DFT results

| Crystal | Space group | Case | Functional | Remark | Result |
|---|---|---|---|---|---|
| cesium sodium rhodium fluoride Cs2NaRhF6 | Fm-3m | - | optB88-vdW | - | atomic volume 16.7 Å³ per atom |
| Fe5Si | P-3m1 | -1% biaxial strain in the (0001) plane | PET-OMat-S (machine-learned potential) | - | atomic volume 11.0 Å³ per atom |
| VZrInAl | P4mm | - | GGA-PBEsol | doubtful | Fermi-surface average of v_F 3.004 10⁵ m/s |
| Ca3BeN2O | P4/mmm | - | GGA-PBEsol | - | m_e* 0.35 m_e |